Simulation summary

Formula & Symmetry & Case & Method & Remark & Magnetic moment [μB per atom] \\
\hline
TaCuZn2 & - & (110) film, about 8 Å thick, with Co for the outermost Cu & GGA-PBEsol & - & 0.15 \\
CsNiI3 & P63/mmc & - & r²SCAN & not the ground state & 0.40 \\
MnCu₂Zn₆ & C2/m & (010)-oriented surface, 7.6 Å thick & HSE12 & not the ground state & 0.45 \\
Mn₂Fe₂Co & Fmmm & (010)-oriented surface, 5.9 Å thick & GGA-PBEsol & doubtful & 1.13 \\
Fe₂Co₂PtNi & P3̄m1 & (101̄0)-oriented surface, 3.5 Å thick & GGA-PBEsol & - & 1.75 \\
Mn₂CoCu₃Ni₂ & Fmmm & - & BEEF-vdW & - & 1.23 \\
TiVCoAl & - & slab model of the (110) surface, approx. thickness 8 Å, Mg instead of the outermost Al & GGA-PBEsol & - & 0.13 \\
Fe3N2 & Pnma & (001) surface, 11.0 Å film & HISS & - & 1.80 \\